We ran r2SCAN on a substrate-free layer, 0.47 nm thick, parallel to the (10-10) plane of ruthenium metal in No. 194 (conduction along [1-210] at 300 K, 4 layers of atoms, each face ending in Ru and cut 0.78 Å above the layer beneath) (remark: not checked against measurements) and found that its Sharvin conductance per width G_Sh/W at a Fermi-level offset of -0.2 eV is 9.21 G₀/nm, its Sharvin conductance per width G_Sh/W at a Fermi-level offset of -0.1 eV is 8.81 G₀/nm, its Sharvin conductance per width G_Sh/W at a Fermi-level offset of +0.1 eV is 8.84 G₀/nm and its Sharvin conductance per width G_Sh/W at a Fermi-level offset of +0.2 eV is 7.48 G₀/nm.

When a substrate-free layer, 1.28 nm thick, parallel to the (0001) plane of tungsten carbide in No. 187 (9 atomic layers, W-terminated on both sides, T = 300 K, transport along [11-20]) is calculated with RPBE on rescaled r²SCAN geometries (remark: not checked against measurements), the Sharvin conductance per width G_Sh/W at a Fermi-level offset of -0.2 eV is 7.62 G₀/nm, the Sharvin conductance per width G_Sh/W at a Fermi-level offset of -0.1 eV is 7.27 G₀/nm, the Sharvin conductance per width G_Sh/W at a Fermi-level offset of +0.1 eV is 6.18 G₀/nm and the Sharvin conductance per width G_Sh/W at a Fermi-level offset of +0.2 eV is 5.84 G₀/nm.

We ran RPBE on rescaled r²SCAN geometries on a substrate-free layer, 1.84 nm thick, parallel to the (110) plane of copper dialuminide in No. 140 (17 atomic planes, both surfaces truncated at the Al plane 1.35 Å above the next Al plane, ordered array of 4.9 N adatoms per nm² on the upper surface, current in the [1-1-1] direction at 300 K) (remark: not checked against measurements) and found that its Sharvin conductance per width G_Sh/W at a Fermi-level offset of -0.2 eV is 14.3 G₀/nm, its Sharvin conductance per width G_Sh/W at a Fermi-level offset of -0.1 eV is 14.0 G₀/nm, its Sharvin conductance per width G_Sh/W at a Fermi-level offset of +0.1 eV is 13.6 G₀/nm and its Sharvin conductance per width G_Sh/W at a Fermi-level offset of +0.2 eV is 13.2 G₀/nm.

We ran r2SCAN on a substrate-free layer, 0.98 nm thick, parallel to the (100) plane of PtAl in No. 198 (thickness: 8 atomic layers, termination on both faces: Al/Pt cut 0.92 Å above the next Al/Pt layer, temperature: 300 K, current direction: more conductive in-plane <100>) (remark: not checked against measurements) and found that its Sharvin conductance per width G_Sh/W at a Fermi-level offset of -0.2 eV is 4.51 G₀/nm, its Sharvin conductance per width G_Sh/W at a Fermi-level offset of -0.1 eV is 5.04 G₀/nm, its Sharvin conductance per width G_Sh/W at a Fermi-level offset of +0.1 eV is 5.25 G₀/nm and its Sharvin conductance per width G_Sh/W at a Fermi-level offset of +0.2 eV is 4.24 G₀/nm.

We ran RPBE on rescaled r²SCAN geometries on a substrate-free layer, 0.92 nm thick, parallel to the (111) plane of aluminum in No. 225 (4-atomic-layer film with current flowing along [1-21] at 300 K) (remark: not checked against measurements) and found that its G_ball/W is 16.3 G₀/nm, its ballistic Landauer conductance per cross-sectional area G/A is 1.35 ×10¹⁵ S/m², its per-area ballistic conductance ratio (G/A)/(G/A)_bulk is 0.907 and its σ/σ_bulk (same constant τ) is 0.744.

We ran r2SCAN on a free-standing 0.71 nm thick (111) film of Al3Sc in Pm-3m (3 atomic layers, with 3.5 N atoms/nm² adsorbed in an ordered layer on the top face, 300 K, current along [10-1]) (remark: not checked against measurements) and found that its G_ball/W is 3.79 G₀/nm, its ballistic Landauer conductance per cross-sectional area G/A is 0.414 ×10¹⁵ S/m², its per-area ballistic conductance ratio (G/A)/(G/A)_bulk is 0.725 and its σ/σ_bulk (same constant τ) is 0.330.

We ran PBEsol on a substrate-free layer, 4.98 nm thick, parallel to the (111) plane of platinum in No. 225 (22-atomic-layer film with current flowing along [10-1] at 300 K) (remark: not checked against measurements) and found that its G_ball/W is 119 G₀/nm, its ballistic Landauer conductance per cross-sectional area G/A is 1.85 ×10¹⁵ S/m², its per-area ballistic conductance ratio (G/A)/(G/A)_bulk is 0.864 and its σ/σ_bulk (same constant τ) is 0.721.

When a substrate-free layer, 1.05 nm thick, parallel to the (110) plane of rhodium aluminide in No. 221 (5-atomic-layer film with current flowing along [001] at 300 K) is calculated with PBEsol on rescaled r²SCAN geometries (remark: not checked against measurements), the G_ball/W is 9.14 G₀/nm, the ballistic Landauer conductance per cross-sectional area G/A is 0.674 ×10¹⁵ S/m², the per-area ballistic conductance ratio (G/A)/(G/A)_bulk is 1.40 and the σ/σ_bulk (same constant τ) is 1.21.

We ran r2SCAN on a free-standing 1.29 nm thick (100) film of NiAl in Pm-3m (9 atomic layers, both faces Al-terminated, with 6.1 H atoms/nm² adsorbed in an ordered layer on the top face, 300 K, current along [010]) (remark: not checked against measurements) and found that its Sharvin conductance per width G_Sh/W at a Fermi-level offset of -0.2 eV is 14.6 G₀/nm, its Sharvin conductance per width G_Sh/W at a Fermi-level offset of -0.1 eV is 14.1 G₀/nm, its Sharvin conductance per width G_Sh/W at a Fermi-level offset of +0.1 eV is 13.6 G₀/nm and its Sharvin conductance per width G_Sh/W at a Fermi-level offset of +0.2 eV is 13.5 G₀/nm.

When a substrate-free layer, 0.75 nm thick, parallel to the (100) plane of ruthenium aluminide in No. 221 (conduction along [010] at 300 K, ordered array of 5.6 fluorine adatoms per nm² on the upper face of 5 atomic layers ending in aluminum on both sides) is calculated with RPBE on rescaled r²SCAN geometries (remark: not checked against measurements), the G_ball/W is 5.86 G₀/nm, the ballistic Landauer conductance per cross-sectional area G/A is 0.601 ×10¹⁵ S/m², the per-area ballistic conductance ratio (G/A)/(G/A)_bulk is 0.485, the σ/σ_bulk (same constant τ) is 0.447 and the ballistic conductance relative to the clean film along the same crystal direction is 1.23.

We ran PBEsol + non-self-consistent spin-orbit coupling on rescaled r²SCAN geometries on a free-standing 0.67 nm thick (111) film of Ir in Fm-3m (3 atomic layers, with 7.8 F atoms/nm² adsorbed in an ordered layer on the top face, 300 K, current along [10-1]) (remark: not checked against measurements) and found that its Sharvin conductance per width G_Sh/W at a Fermi-level offset of -0.2 eV is 12.7 G₀/nm, its Sharvin conductance per width G_Sh/W at a Fermi-level offset of -0.1 eV is 13.0 G₀/nm, its Sharvin conductance per width G_Sh/W at a Fermi-level offset of +0.1 eV is 13.1 G₀/nm and its Sharvin conductance per width G_Sh/W at a Fermi-level offset of +0.2 eV is 12.4 G₀/nm.

When a substrate-free layer, 0.71 nm thick, parallel to the (100) plane of cobalt disilicide in No. 225 (conduction along [001] at 300 K, ordered array of 7.1 hydrogen adatoms per nm² on the upper face of 5 atomic layers ending in silicon on both sides) is calculated with r2SCAN (remark: not checked against measurements), the G_ball/W is 6.59 G₀/nm, the ballistic Landauer conductance per cross-sectional area G/A is 0.721 ×10¹⁵ S/m², the per-area ballistic conductance ratio (G/A)/(G/A)_bulk is 0.910, the σ/σ_bulk (same constant τ) is 0.714 and the ballistic conductance relative to the clean film along the same crystal direction is 0.820.

We ran r2SCAN on a substrate-free layer, 0.68 nm thick, parallel to the (110) plane of tungsten disilicide in No. 139 (3-atomic-layer slab, ordered H adsorption on the top side at a coverage of 5.6 × 10¹⁴ atoms/cm², conduction along [1-1-1] at 300 K) (remark: not checked against measurements) and found that its G_ball/W is 5.67 G₀/nm, its ballistic Landauer conductance per cross-sectional area G/A is 0.644 ×10¹⁵ S/m², its per-area ballistic conductance ratio (G/A)/(G/A)_bulk is 4.23, its σ/σ_bulk (same constant τ) is 1.91 and its ballistic conductance relative to the clean film along the same crystal direction is 0.799.

When a substrate-free layer, 1.9 nm thick, parallel to the (10-10) plane of osmium in No. 194 (conduction along [1-210] at 300 K, 16 layers of atoms, each face ending in Os and cut 0.79 Å above the layer beneath) is calculated with r2SCAN (remark: not checked against measurements; magnetic here, unlike the bulk, perhaps spuriously; functionals differ widely on its moments), the G_ball/W is 29.3 G₀/nm, the ballistic Landauer conductance per cross-sectional area G/A is 1.20 ×10¹⁵ S/m², the per-area ballistic conductance ratio (G/A)/(G/A)_bulk is 1.02, the σ/σ_bulk (same constant τ) is 0.846 and the majority-spin ballistic conductance fraction G_maj/(G_maj + G_min) is 51 %.

We ran RPBE on rescaled r²SCAN geometries on a free-standing 0.49 nm thick (11-20) film of MoP in P-6m2 (3 atomic layers, 300 K, current along [1-100]) (remark: not checked against measurements) and found that its Sharvin conductance per width G_Sh/W at a Fermi-level offset of -0.2 eV is 2.21 G₀/nm, its Sharvin conductance per width G_Sh/W at a Fermi-level offset of -0.1 eV is 1.96 G₀/nm, its Sharvin conductance per width G_Sh/W at a Fermi-level offset of +0.1 eV is 2.34 G₀/nm and its Sharvin conductance per width G_Sh/W at a Fermi-level offset of +0.2 eV is 2.01 G₀/nm.

We ran PBEsol on rescaled r²SCAN geometries on a substrate-free layer, 0.22 nm thick, parallel to the (110) plane of molybdenum in No. 229 (1 monolayer, 300 K, transport along [1-1-1]) (remark: not checked against measurements; the relaxation wasn't fully converged; functionals differ widely on its moments) and found that its G_ball/W is 10.8 G₀/nm, its ballistic Landauer conductance per cross-sectional area G/A is 3.78 ×10¹⁵ S/m², its per-area ballistic conductance ratio (G/A)/(G/A)_bulk is 2.93 and its σ/σ_bulk (same constant τ) is 2.39.